{"compound": "In2Ga2PSbAs2", "space_group": "Pm", "method": "PET-OMat-S (machine-learned potential)", "shear modulus (Hill average) [GPa]": 29.02, "Young's modulus (Hill average) [GPa]": 73.37, "Poisson's ratio (Hill average)": 0.264, "Vickers hardness (empirical estimate) [GPa]": 4.382, "longitudinal speed of sound in a polycrystal [km/s]": 4.218, "transverse speed of sound in a polycrystal [km/s]": 2.388}
{"compound": "Hf5Ta", "space_group": "P-62m", "method": "optB88-vdW", "density of states within about 0.2 eV of the Fermi level [states/eV per atom]": 1.228}